compound & system & method & remark & lower bound on log10 of the uptake rate on hydrogen-terminated silicon relative to SiO2 at 400 °C & lower bound on log10 of the uptake rate on hydrogen-terminated silicon relative to SiO2 at 500 °C & lower bound on log10 of the uptake rate on hydrogen-terminated silicon relative to SiO2 at 600 °C & upper bound on log₁₀[r_uptake(H-terminated Si)/r_uptake(SiO2)] at T = 400 °C & upper bound on log₁₀[r_uptake(H-terminated Si)/r_uptake(SiO2)] at T = 500 °C & upper bound on log₁₀[r_uptake(H-terminated Si)/r_uptake(SiO2)] at T = 600 °C \\
\hline
H-passivated Si(100)-2×1 surface (one H per dimer atom) relative to amorphous SiO2 with 4.1 OH groups per nm² & initial uptake of PCl3 with no inhibitor, at 10 Pa precursor & transition-state theory on r2SCAN+rVV10 (no better than guessing on published processes) & this method missed its lab check on sticking probabilities; first steps on ideal surfaces, not a film's selectivity; one patch of a glass that a learned potential made; the limits are for a further step that takes 1 s or no time; the slab has a lower form; this approach missed its lab check on selectivity & -3.3 & -3.0 & -3.6 & -0.7 & -0.6 & -0.5 \\